DFT results

Ti2Sn (space group P63/mmc), Sb substituting for Sn, 25% Sb / r2SCAN / lattice constant a: 4.733 Å / lattice constant c: 5.604 Å / mean distance from the doped site to its 11 nearest neighbours: 2.923 Å / change in volume per atom: -0.143 %
silver gold cadmium oxide (AgAu₃Cd₂O₈) (space group P1̄) / MACE-MPA-0 (machine-learned potential) / volume: 13.3 Å³ per atom
Ba₂CaAlGaP₄ (space group Cm) / PBEsol / energy of formation: -0.95 eV per atom
magnesium gallium telluride (MgGa₂Te₄) (space group I4̄2m), (101)-oriented surface, 5.4 Å thick film / HSE06 / theoretical band gap: 2.07 eV
ZnAl3 (space group C2/m) / WC / density of states within about 0.2 eV of the Fermi level: 0.366 states/eV per atom / mean Fermi velocity: 11.05 10⁵ m/s
LaPd₄Zn intermetallic (space group Cmmm) / r2SCAN+SOC / density of states within about 0.4 eV of the Fermi level: 0.349 states/eV per atom
Sn₃GeSi₂ (space group Cm), (010)-oriented surface, d_slab = 8.5 Å, hydrogen termination / LDA / ionization potential: 4.53 eV
Co₂PdNi₆ intermetallic (space group C2/m), (001)-oriented surface, 21.3 Å thick film / PBEsol / surface energy: 2.92 J/m²
ordered W₀.₂₅Mo₀.₇₅S₁.₅Te₀.₅ (space group P6̄m2), point defect V_S× (site 1 of 3), cell size N_atoms = 36 / r2SCANh (remark: doubtful: the moment doesn't fit the electron count, so bands are partly filled on this k-mesh) / net spin moment of the cell: 0.500 μB / largest spin moment on one atom: 0.209 μB
Fe5Al4Si (space group P4/mmm), (110) surface, 8.0 Å film / SevenNet-0 (machine-learned potential) / surface energy: 1.77 J/m²
WCo4Al (space group P-3m1) / PBEsol+DMFT / largest lasting moment of a d shell in the paramagnet: 0.389 μB / largest instantaneous moment of a d shell: 1.480 μB
SnSi5 (space group Cmc21), neutral Sn interstitial, 36-atom cell / HSE06 / density of states within about 0.4 eV of the Fermi level: 0.128 states/eV per atom
ordered Cs₀.₅K₁.₅MgPb (space group Pm), point defect Li_Mg, 1 of 8 replaced / PBEsol / density of states within about 0.4 eV of the Fermi level: 0.600 states/eV per atom
Ag₅Cu intermetallic (space group Cm), (010)-oriented surface, 8.5 Å thick film / r2SCAN / surface energy: 1.10 J/m²
Sr₂Au₄Zn₃Ga intermetallic (space group P4̄m2), point defect Ga_Au× (site 2 of 3), 30-atom supercell, referenced to the pure elements / HSE06 (remark: doubtful: it includes the strain energy of another functional's geometry) / defect formation energy: 0.40 eV
beta-lead dioxide, (001)-oriented surface, 8.5 Å thick film / r2SCAN / surface energy: 1.37 J/m²